1. Fe<sub>2</sub>Pt [No. 141], (001)-oriented surface, 22.6 Å thick film: DFT (r2SCAN) net spin moment 2.18 μ_B/atom
2. Ni8In [I4/mmm], (110) surface, 10.7 Å film: DFT (LDA) computed band gap 0.00 eV
3. CuAuLi<sub>8</sub> [No. 88]: MACE-MPA-0 (machine-learned potential) mean atomic volume 16.4 A^3/atom
4. Ni<sub>2</sub>AuIn<sub>4</sub> [No. 166], (10-11)-oriented surface, 7.2 Å thick film: DFT-PBEsol E<sub>vac</sub> − E<sub>F</sub> 4.11 eV
5. Mo<sub>3</sub>Al<sub>8</sub> [No. 12], Pb-on-Al substitution (PbAl) (site 4 of 4), substituted fraction x = 1/24: hybrid DFT (HSE06) N(E) within ~0.4 eV of E<sub>F</sub> 0.100 states/eV per atom
6. RuCo<sub>4</sub>Al<sub>4</sub>Si [No. 38]: PET-OMat-S (machine-learned potential) bulk modulus B<sub>0</sub> 188 GPa
7. Ti<sub>4</sub>NiC<sub>2</sub> [No. 63]: HISS N(E) within ~0.4 eV of E<sub>F</sub> 0.344 states/eV per atom
8. TiV<sub>2</sub>N [No. 129], (100)-oriented surface, 6.0 Å thick film: r2SCAN+D3(BJ)-ATM E<sub>vac</sub> − E<sub>F</sub> 3.57 eV
9. Y6Rh2AlIn5Ge4 [Amm2]: hybrid DFT (HSE06) (remark: doubtful: it includes the strain energy of another functional's geometry) formation energy from the elements -0.91 eV per atom
10. Mg<sub>4</sub>ZrTiO<sub>8</sub> [No. 2]: hybrid DFT (HSE06) (remark: doubtful: it includes the strain energy of another functional's geometry) ΔH<sub>mix</sub> relative to Mg<sub>2</sub>ZrO<sub>4</sub> (C2/m) and Mg<sub>2</sub>TiO<sub>4</sub> (C2/m) 9.015 meV/atom
11. CaCu<sub>2</sub>O<sub>3</sub> [No. 59], N-on-O substitution (NO) (4-fold site), substituted fraction x = 1/24: DFT (r2SCAN) substitution energy 4.07 eV
12. Pd<sub>2</sub>AsTe [No. 14]: r2SCAN+D3(BJ) formation energy from the elements -0.34 eV per atom